a-Ga-Zn-O (cation ratio Ga:Zn = 1:5), Ga atom (bonded to 4 O; 3.69 Å from the defect) at interstitial H (charge -1; as H on metal; nearest metals Zn at 1.6 Å, Zn at 1.7 Å, Zn at 2.2 Å, Zn at 2.8 Å and Zn at 3.2 Å) by DFT-r2SCAN (remark: not checked against measurements; a learned potential made the glass; usually not the lowest form at this charge; includes a lasting rearrangement of the glass; without the cell's charged background, about 0.2 eV higher per unit of positive charge; with the core hole its sign may differ) -> initial-state Ga 1s core-level binding energy shift relative to the Ga average in the defect-free film -0.34 eV, defect-induced initial-state shift in the Ga 1s binding energy of the same atom -0.03 eV